First-principles data

[PBE] NiO (I4/mmm), under +2.4% of biaxial strain in the (001) plane (remark: not the ground state; doubtful): lattice constant c = 4.110 Å